Computed values

1. In6Rh4Sc3Hf3 (Amm2, orthorhombic): revTPSS electronic DOS in a window of about ±0.4 eV centered on the Fermi energy 0.560 states/eV per atom
2. Bi5Ir2O12 (C2/m, monoclinic): PBEsol electronic DOS in a window of about ±0.4 eV centered on the Fermi energy 0.313 states/eV per atom
3. V3Se4 (P-1, triclinic), uniaxially strained by +2.25% along [100], zero transverse strain: PBEsol electronic DOS in a window of about ±0.4 eV centered on the Fermi energy 0.629 states/eV per atom, largest local magnetic moment (spin contribution) 1.633 Bohr magnetons, energy difference ΔE with respect to the unstrained lattice 4.234 meV/atom, uniaxial normal stress (compression negative) 3.427 GPa
4. In4Cu4Pb3Mg3 (Cm, monoclinic), Cm configuration, 38% heteroatomic pairs: PBEsol electronic DOS in a window of about ±0.4 eV centered on the Fermi energy 0.356 states/eV per atom
5. Ru7V6 (R-3m, rhombohedral), uniaxially strained by +1.5% along [0001], zero transverse strain: PBEsol electronic DOS in a window of about ±0.4 eV centered on the Fermi energy 1.069 states/eV per atom, energy difference ΔE with respect to the unstrained lattice 3.666 meV/atom, uniaxial normal stress (compression negative) 6.442 GPa
6. RhCuCo4Ti2 (P4/mmm, tetragonal), under 5 GPa pressure: r2SCAN (remark: doubtful) electronic DOS in a window of about ±0.4 eV centered on the Fermi energy 0.492 states/eV per atom, spin polarization P close to the Fermi level -75.23 %, largest local magnetic moment (spin contribution) 1.773 Bohr magnetons
7. Nb10Ta (C2/m, monoclinic), under 5 GPa pressure: PBEsol electronic DOS in a window of about ±0.4 eV centered on the Fermi energy 1.345 states/eV per atom
8. Y3ScGa2Se6 (Cm): r2SCAN electronic DOS in a window of about ±0.4 eV centered on the Fermi energy 0.466 states/eV per atom